1. Ge4SeS3 in P-1, La on Ge's site, an ordered alloy, on the 2i site with 3 S neighbours at a mean 2.44 Å, in the growth that favours it most, with chemical potentials relative to the elements of -5.67 eV for La and 0 eV for Ge: r2SCAN+rVV10 with HSE06 band edges + a hydrogenic model with r2SCAN's band mass (remark: not converged with the cell's size; not checked against measurements) E_f(q = 0, E_F = E_VBM) 1.99 eV
2. (110) CuCl, ligand transfer Cl* + Hhfac → hfac* + HCl, which hands hfac to a top Cu atom (originally bonded to 3 Cl), A = 1.60 nm² per surface cell: r2SCAN+rVV10 (remark: this method missed its lab check on barriers; a lower path may exist; no saddle was found; the product has a lower form; the whole slab distorted, so it may not be the real surface) intrinsic activation energy (relative to the adsorbed reactant) 1.80 eV, effective activation energy E_a,eff (largest uphill climb from any state to a later one, desorption included) 1.80 eV
3. La-substituted Zn₀.₆₇Mg₀.₃₃O in the rocksalt structure (cation-site occupancy: 8.33% La, 4.17% compensating vacancies), unstressed, disorder represented by a single Zn₂₆Mg₁₆La₄O₄₈ quasirandom cell: r2SCAN (remark: the same calculation in r2SCAN+rVV10 missed its lab check; a harder search found a lower structure) relative energy with respect to the wurtzite phase 72.8 meV per formula unit
4. amorphous 2:1:3 indium-gallium-zinc oxide, O atom (neighbours Ga at 1.90 Å (which has 4 O), Zn at 2.00 Å (4 O), Zn at 2.08 Å (4 O), In at 2.45 Å (6 O), Zn at 2.50 Å (5 O)), quenched sample no. 4, free of defects: HSE06 ΔSCF on r2SCAN geometries (remark: not checked against measurements; a learned potential made the glass) O 1s XPS binding energy shift vs. the mean over O atoms in the defect-free film 0.48 eV
5. interstitial oxygen in amorphous indium gallium zinc oxide (In:Ga:Zn = 5:1:3), avg. over sites: HSE06 + transition-state theory with r2SCAN prefactors (remark: a learned potential made the glass; not checked against measurements; it may sooner change its charge at most sites; a lower hop is often missed) log10 of the lowest-barrier hop rate per second, charge -2, spare oxide ion moving on, at 100 °C 0.5, log10 of the lowest-barrier hop rate per second, charge -2, spare oxide ion moving on, at 250 °C 4.3, log10 of the lowest-barrier hop rate per second, charge -2, spare oxide ion moving on, at 400 °C 6.4
6. gaseous BMe3(SMe2), name: (dimethyl sulfide)trimethylboron: ωB97M-V without VV10//ωB97X-D3(BJ) net dipole moment 4.06 D
7. amorphous In-Ga-O with In:Ga = 2:1, O atom (of those within 4 Å) whose 1s level changes most at an O vacancy (charge 0): r2SCAN with a full core hole (remark: such values missed their lab check; a learned potential made the glass; some sites may ionize in a larger cell; some sites aren't minima in HSE06; some sites include a lasting rearrangement of the glass) ⟨E_onset⟩ of the O K edge (mean of 29 sites, σ_abs = 0.25 Mb, broadening 1 eV, aligned to exp. ZnO peak) 531.61 eV, O K-edge XANES onset energy (minimum across 29 sites, 0.25 Mb cross-section criterion, 1 eV broadening, energy scale aligned with the measured ZnO peak) 530.94 eV, highest O K-edge XAS onset energy among 29 sites (at a cross section of 0.25 Mb, broadened by 1 eV, aligned to the experimental ZnO peak) 532.77 eV, variability (1 SD) of the O K-edge absorption threshold across 29 sites 0.46 eV, mean E_onset at the O K edge (4 sites bonded to 2 In + 1 Ga, threshold 0.25 Mb, broadening 1 eV, calibrated to expt. ZnO peak) 531.25 eV, mean E_onset at the O K edge (6 sites bonded to 2 In + 2 Ga, threshold 0.25 Mb, broadening 1 eV, calibrated to expt. ZnO peak) 531.89 eV
8. a free-standing (100) film of 6 cation layers cut from antipolar orthorhombic (Pbca) HfO2, indexed on a 10.0 × 5.2 × 5.0 Å cell, at -3% biaxial strain, bare: HSE06 on r2SCAN+rVV10 geometries (remark: not checked against measurements; it may have no barrier to the lower form; only metastable; the k-mesh can miss a band edge) EA (bulk band edge, higher-vacuum-level surface) 2.98 eV, electron affinity measured from the bulk E_C to the lower of the two surface vacuum levels 2.92 eV
9. hexagonal La₂O₃, Cu substituting for La, charge 0, atom: O with 3 La at 2.27 to 2.33 Å, 2.5 Å from the defect: r2SCAN ΔSCF (remark: such values missed their lab check) O 1s XPS chemical shift vs. the equivalent site in the defect-free crystal -0.47 eV, ΔE_B(O 1s) relative to the perfect-crystal O site average -0.34 eV, initial-state term of ΔE_B(O 1s) (defective minus perfect crystal, same site) -0.44 eV, core-hole screening component of the oxygen 1s XPS chemical shift vs. the same crystallographic site in the defect-free crystal -0.03 eV
10. amorphous In-Ga-O with In:Ga = 1:2, In atom (with a share of the trapped electrons; neighbours O at 2.12, 2.14, 2.14, 2.15 and 2.40 Å; nearest metal Ga at 2.68 Å; 2.22 Å from the defect) at an O vacancy (charge 0; the missing O was bonded to 1 In and 2 Ga; nearest metals Ga at 1.2 Å, In at 2.2 Å, Ga at 2.6 Å, Ga at 2.8 Å and Ga at 3.5 Å): LAK ΔSCF on r2SCAN geometries (remark: not checked against measurements; a learned potential made the glass) In 3d XPS binding energy shift vs. the mean over In atoms in the defect-free film -0.94 eV
11. hydroxylated anatase TiO₂(001) surface with a terminal OH density of 4.7 nm⁻², reaction O-H* + Ti(OiPr)4 → O-Ti(OiPr)3* + iPrOH (first ligand exchange), lateral cell area of 1.28 nm²: ωB97M-V//r2SCAN+rVV10 (remark: r2SCAN+rVV10 missed its lab check on barriers; a barrierless path may exist; a lower path may exist; the path ends above the lowest product, and the step's own rise may be far lower) maximum uphill energy along the full pathway through desorption, from any state to any later one 0.97 eV
12. reaction Ir(MeCp)(chd)* → Ir(MeCp)* + chd* on Ir(111) precovered with 1.2 (MeCp) per nm², 1.61 nm² cell, chd: 1,3-cyclohexadiene: r2SCAN+rVV10//rev-vdW-DF2 (remark: the same calculation in rev-vdW-DF2 missed its lab check on clean surfaces' barriers; the path may rise further; any barrier to entering the layer is left out; only an estimate, as no saddle converged) energy of the activated complex relative to the reactant in the gas phase -0.19 eV
13. zinc-blende InP, defect pair of N substituting for P and a P-on-In antisite, charge 0, C3v symmetry, local vibrational mode: the 2nd highest of 7 found about its light atoms, 2-fold degenerate: RPBE at r2SCAN's lattice (remark: further local modes may be missing) harmonic vibrational frequency (64-site supercell, single k-point) 374 1/cm
14. bare cubic TaN(100), distorted, C atom (bonded to 2 F and C, and to Ta of the surface; C-F 1.37 to 1.47 Å, C-C 1.51 Å, C-surface Ta 2.28 Å) of intact adsorbed hexafluorobutadiene, coverage 0.65 per nm²: PBEsol ΔSCF on r2SCAN+rVV10 geometries (remark: its lab check passed, but had no case like this; the thin slab distorts; the surface is metastable, as it has a lower form; the slab is probably too thin, so it may be 0.4 eV off; at best metastable, as a reacted form is lower) C 1s binding energy (referenced to the Fermi level, calibrated to one measured line) 288.20 eV
15. HfZrO₄ in #7, defect pair of F substituting for O and Y substituting for Hf, polar orthorhombic phase, Hf and Zr in alternate (001) planes, charge +1, spin 1/2, on the O site with 2 Hf and 1 Zr at a mean 2.11 Å, about C1 symmetry, nucleus: Zr with 7 O at 2.05 to 2.24 Å, 2.17 Å from the atom with the most spin: DD-PBE0 on HSE06 geometries (remark: a lower, rearranged state exists; the isotropic part is numerically unsure by about 3 MHz; the isotropic part lacks core polarization) ⁹¹Zr isotropic hyperfine coupling constant 11.3 MHz
16. OH-terminated amorphous InGaZnO₄ (6.9 OH nm⁻²), band of the Si-H stretch of SiH3 bonded to O (the highest in wavenumber of 3 such; one mode per cell) at the reacting site before the step O-SiH3* + H2O → O-SiH2(OH)* + H2 (earlier: SiH3(NiPr2) binds at O-H and loses NiPr2 as HNiPr2), A_cell = 1.2 nm²: rev-vdW-DF2 (remark: such values missed their lab check in r2SCAN+rVV10; one small patch, and a learned potential made the glass) harmonic vibrational wavenumber ν̃ 2162 1/cm
17. amorphous SiO₂ surface carrying 2.1 × 10¹⁴ OSi(CH3)3/cm² and 2.1 × 10¹⁴ OH/cm², band of the antisymmetric Si-C stretch of CH3 bonded to Si (mixed with the rock of CH3 bonded to Si; 5 modes per cell), A_cell = 1.5 nm²: rev-vdW-DF2 (remark: one small patch, and a learned potential made the glass) avg. bond length (stretching bonds) 1.871 Å
18. the reaction CH3I* → CH3* + I* on Co/Si-terminated CoSi2(110): r2SCAN+rVV10//rev-vdW-DF2 (remark: not checked against measurements) reaction energy at infinite separation of the adsorbed species -1.43 eV
19. Si–O scission (cluster: Si(OSiH₃)(CH₃)₂-OSiH₃, model for: low-k OSG, etchant: aq. H₂PO₄⁻), associative attack at 1 molar etchant, with 3 more water molecules included explicitly: B3LYP-D4/C-PCM (remark: this method missed its lab check) G(top) − G(bottom) at 25 °C for the two points that set the ωB97M-V barrier 92.6 kJ mol⁻¹
20. an isolated pair of neutral La and Pb atoms, lowest electronic state found, relative to the separate atoms: scalar-relativistic MP2 (remark: not checked against measurements; lacks spin-orbit coupling, which matters here) interatomic potential at 1.2 Å 167.8 eV, interatomic potential at 1.3 Å 114.7 eV, interatomic potential at 1.4 Å 79.24 eV, interatomic potential at 1.5 Å 54.97 eV, interatomic potential at 1.6 Å 38.04 eV, interatomic potential at 1.8 Å 17.36 eV
21. tetragonal (P42/nmc) Hf0.5Zr0.5O2 with Ho on 18.8% of the cation sites and compensating vacancies on 4.69% of the O sites, stress-free, one quasi-random Hf13Zr13Ho6O61 cell: r2SCAN+rVV10 (remark: the tetragonal cell is distorted, and is tetragonal only on average; nearer to cubic than to tetragonal) average Born effective charge of Ho 3.96 e, average Born effective charge of Hf 5.25 e, average Born effective charge of Zr 5.34 e, average Born effective charge of O -2.65 e
22. individual Mg atom on the (100) surface of Fe: r2SCAN+rVV10 (remark: this method missed its lab check on barriers) minimum activation energy for surface diffusion by hopping 0.307 eV, energy barrier for the exchange mechanism with a surface atom 0.936 eV
23. diamond cubic Si in #227, defect pair of Sb at a substitutional site and a native Si interstitial, lowest-energy configuration for each charge state: DD-r2SCAN relaxation volume ΔV_rel of the 0 charge state 24.5 Å3, lower bound over defect orientations of the formation energy change per unit tensile biaxial strain in the (001) plane, defect charge 0 -307 meV/%, upper bound over defect orientations of the formation energy change per unit tensile biaxial strain in the (001) plane, defect charge 0 41 meV/%, strain derivative of the defect formation energy for uniaxial stress along [110] (tensile strain positive), charge state 0, minimum over defect orientations -187 meV/%, rate of change of the formation energy with uniaxial-stress tensile strain along [110], q = 0, highest value over orientations 25 meV/%
24. paratellurite (TeO₂), Ba substituting for Te: r2SCAN closest barium–oxygen distance, charge state 0 2.52 Å, barium displacement from the lattice site in the 0 charge state 0.66 Å, closest barium–oxygen distance, charge state -2 2.56 Å, barium displacement from the lattice site in the -2 charge state 0.63 Å